With DFT-PBE, we obtain for a sheet of Zr2Sn2S4TeSe3 (remark: doubtful: it includes the strain energy of another functional's geometry) an E_mix (reference: ZrSnS2Se2 and ZrSnS2Te2 sheets of the same type) of -0.107 meV atom⁻¹.

Calculations on the (110) surface of W [Im-3m] (8.9 Å film) with MACE-MPA-0 (machine-learned potential) yield a surface energy γ of 3.27 J/m². Experiment gives W (Im-3m) a mean surface energy of 2.8 J/m² (solid-vapor surface).

Calculations on tetragonal BiOCl [P4/nmm] with PBE+D3(BJ) yield a unit-cell parameter a of 3.907 Å, a unit-cell parameter c of 7.328 Å, a mass per unit volume of 7.730 g/cm3, a ⟨dNN⟩ of 2.576 Å and a mean spacing of neighbouring layers of 7.329 Å. Measurements on BiOCl (P4/nmm) find a = 3.883, c = 7.347 Å (tetragonal) and a density of 7.717 g/cm³ (tetragonal, E0_1 type).

Calculations on a neutral interstitial O atom in fcc La [Fm-3m] (pure-element reservoirs, 36-atom supercell) with DFT (r2SCAN) yield a ΔEf of -5.84 eV.

Calculations on a (11-20)-oriented surface of cobalt nickel silicide Co2NiSi6 [P-3m1] (film thickness 3.8 Å) with DFT-PBEsol yield a ⟨dNN⟩ of 2.271 Å, a separation of the film's two opposite outermost atomic planes of 2.081 Å and a shortest nearest-neighbor distance of 2.252 Å.

With hybrid DFT (HSE06), we obtain for a neutral Sc vacancy (site 3 of 3) in scandium indium aluminum nitride Sc3InAl2N6 [P3m1] (supercell size: 48 atoms) (remark: doubtful: the moment doesn't fit the electron count, so bands are partly filled on this k-mesh) a theoretical maximum gap around the Fermi energy of 0.834 eV, a theoretical ε(lowest unoccupied) − ε(highest occupied) of 0.000 eV, a total magnetization of the cell of 1.5 μB and a largest on-site spin moment of 0.401 μB.

Calculations on the (100) surface of PdNiGe2 [Pmn21] (3.5 Å film) with DFT-PBEsol yield a surface energy γ of 1.31 J/m².

Calculations on a Cd-on-In substitution (site 2 of 2) in AlIn3Sb3As [Pmmm] (with 5.56% cadmium) with revPBE+D3(BJ) yield a N(E) within ~0.4 eV of EF of 0.463 states/eV per atom.

Calculations on a (1 1 0)-oriented surface of ruthenium oxide RuO2 [I4_1/amd] (film thickness 6.7 Å) with DFT-PBEsol yield a ⟨dNN⟩ of 1.907 Å, a separation of the film's two opposite outermost atomic planes of 5.250 Å and a shortest nearest-neighbor distance of 1.877 Å.

With DFT-PBE, we obtain for a (0 0 1)-oriented surface of CoPd intermetallic [Fd-3m] (film thickness 3.8 Å) a work function Φ of 4.80 eV.

Calculations on an isolated sheet of PtSSe [C2/m] (2-layer slab) with optB86b-vdW yield a VBM depth below vacuum of 5.43 eV.

With DFT (LDA), we obtain for a (0 0 1)-oriented surface of barium hafnium oxide Ba2HfO4 [I4/mmm] (film thickness 20.4 Å) a VBM depth below vacuum of 3.45 eV.

Calculations on the (110) surface of B2 NiAl [Pm-3m] (4.0 Å film) with DFT (LDA) yield a N(E) within ~0.2 eV of EF of 0.659 states/eV per atom.

With DFT-PBE, we obtain for the Si2CGe (11-20) surface [P3m1] (film thickness 6.9 Å) a ⟨dNN⟩ of 2.000 Å, a separation of the film's two opposite outermost atomic planes of 6.825 Å and a shortest nearest-neighbor distance of 1.827 Å.

Calculations on an isolated sheet of tin hydride Sn2H with DFT-PBEsol yield a VBM depth below vacuum of 4.57 eV.

Calculations on In3AlGa2N6 [Cm] with GFN1-xTB (tight binding) yield a Hill shear modulus of 36.94 GPa, a Hill Young's modulus EH of 96.97 GPa and a maximum zone-centre vibrational frequency of the computational cell of 477.9 cm⁻¹.

Calculations on a neutral Si vacancy (site 3 of 4) in GeSi2 [C2/m] (supercell of 72 atoms, under germanium-rich conditions) with DFT (r2SCAN) (remark: doubtful) yield a ΔEf of 2.73 eV.

With PET-OMat-S (machine-learned potential), we obtain for the CsCl-type FeAl (1 1 0) surface (film thickness 10.1 Å) a surface energy γ of 1.86 J/m².

Calculations on a Se-on-Cl substitution in β-MgCl2 [P-3m1] (doped at 1 in 36, biaxially strained by +1% in the (0001) plane) with rVV10 yield a total magnetization of the cell of 1 μB and a largest on-site spin moment of 0.479 μB.

Calculations on neutral antisite Se on the Ga sublattice (site 1 of 2) in gamma-GaSe (+2% biaxial (0001) strain, 28-atom supercell, Se-rich conditions) with PBE+D3(BJ) yield a ΔEf of 1.29 eV.

With HSE06@PBE, we obtain for the (100) surface of monoclinic InGaO3 [C2/m] (12.9 Å film) an electron affinity (EA) of 4.78 eV.

Calculations on a (0001) thin film of HfTi3 intermetallic (film thickness ~9 Å) with DFT (LDA) yield a theoretical VBM–CBM gap of 0.00 eV.

With DFT-PBE, we obtain for an As-on-Li substitution in Pd3Li intermetallic [Pm-3m] (1 in every 8 substituted) a N(E) within ~0.4 eV of EF of 0.833 states/eV per atom.

Calculations on an isolated sheet of GeCrTe3 with DFT-PBEsol (remark: doubtful: the gap is so narrow that the bands may be crossed or inverted) yield a theoretical VBM–CBM gap of 0.09 eV.